formula  space group  case  theory  remark  result
Ru3Pd3Ge2Si  Amm2, no. 38  -  r2SCAN  -  DOS within ~0.2 eV of E_F 0.610 states/eV per atom
Sc2NiAg  Fm-3m, no. 225  -  OFR2  -  DOS within ~0.2 eV of E_F 0.743 states/eV per atom; average Fermi velocity 4.951 10⁵ m/s
HfRu4Zn2Ge  P4/mmm, no. 123  -  r2SCAN  -  DOS within ~0.2 eV of E_F 0.904 states/eV per atom
MgIr2Ga  P4/mmm, no. 123  -  LDA  -  DOS within ~0.2 eV of E_F 0.294 states/eV per atom; average Fermi velocity 8.242 10⁵ m/s
IrAu3  Pm-3m, no. 221  -  PBEsol  doubtful  DOS within ~0.2 eV of E_F 0.857 states/eV per atom
HfNb2C3  P-3m1  -  HSE06  -  DOS within ~0.2 eV of E_F 0.223 states/eV per atom
YTaGa  P4/nmm, no. 129  at the lattice parameters of ScTaGa  PBEsol  -  DOS within ~0.2 eV of E_F 0.865 states/eV per atom; unscreened plasma energy averaged over polarisation directions 4.006 eV; ħω_p,ab 4.513 eV; intraband plasma energy for polarisation parallel to the c axis 2.721 eV; (ρλ)_avg over directions 13.44 10⁻¹⁶ Ω m²; bulk resistivity × MFP, basal plane 10.79 10⁻¹⁶ Ω m²
Y3NiIn2Al3  P-62m, no. 189  -  optB86b-vdW  -  DOS within ~0.2 eV of E_F 0.361 states/eV per atom
RuMo2Al  Ama2, no. 40  -  r2SCAN  -  DOS within ~0.2 eV of E_F 0.701 states/eV per atom
V4SiC2P  P-6m2, no. 187  -  PBEsol  -  DOS within ~0.2 eV of E_F 0.591 states/eV per atom; Hill-averaged shear modulus G_H 131.6 GPa; Hill-averaged Young's modulus 331.2 GPa; C11 350.8 GPa; C12 139.9 GPa; C13 181.4 GPa
NbNiCo4  F-43m, no. 216  -  HSEsol  -  DOS within ~0.2 eV of E_F 0.520 states/eV per atom; spin polarisation near the Fermi level -55.25 %; maximum spin magnetic moment on a single atom 2.077 Bohr magnetons
YAu2Ge2  I4/mmm, no. 139  at the lattice parameters of YPd2Ge2  LDA (VWN)  -  DOS within ~0.2 eV of E_F 0.248 states/eV per atom
Ga5N2P3  Imm2  -  PBEsol  -  DOS within ~0.2 eV of E_F 0.009 states/eV per atom; Hill-averaged shear modulus G_H 63.67 GPa; Hill-averaged Young's modulus 159.3 GPa; Poisson's ratio ν_H in the Hill approximation 0.251; empirically estimated Vickers hardness 9.614 GPa; longitudinal sound velocity v_l (polycrystalline) 6.299 km/s
TiIr7  Fm-3m, no. 225  +1% equibiaxial strain in (001)  HSE06  -  DOS within ~0.2 eV of E_F 0.690 states/eV per atom; elastic strain energy 5.648 meV atom⁻¹; average in-plane normal stress (+ tensile, − compressive) 6.369 GPa
SrPd2Ga3  P6/mmm  -  HSEsol  -  DOS within ~0.2 eV of E_F 0.468 states/eV per atom
PtPdSe4  C2/m, no. 12  -0.75% equibiaxial strain in (100)  r2SCAN+D3(BJ)  -  DOS within ~0.2 eV of E_F 0.300 states/eV per atom; elastic strain energy 1.170 meV atom⁻¹; average in-plane normal stress (+ tensile, − compressive) -1.272 GPa